First-principles data

* reduced-density amorphous InGaZnO4 (ρ = 5.53 g cm⁻³), In atom (neighbours O at 2.08, 2.09, 2.11, 2.12 and 2.30 Å; nearest metal Zn at 3.08 Å; 4.62 Å from the defect) at an O vacancy holding one H (charge 0; as H on metal; the missing O was bonded to 1 In, 1 Ga and 1 Zn; nearest metals Ga at 1.7 Å, Zn at 2.2 Å, In at 2.3 Å, Ga at 2.8 Å and Ga at 3.3 Å): HSE06 on r2SCAN geometries (remark: a learned potential made the glass; it may ionize in a larger cell; this form is never the stable one in HSE06) s-orbital spin population in the atom's PAW sphere 0.006 electrons, p-orbital spin population in the atom's PAW sphere 0.001 electrons, nd↑ − nd↓ in the atom's PAW sphere 0.000 electrons